DFT results

triclinic GaPOSe2S (P1)
functional: HSE06
remark: doubtful: it includes the strain energy of another functional's geometry
energy of mixing from GaPOS3 and GaPOSe3 in the P1 structure: 1.540 meV/atom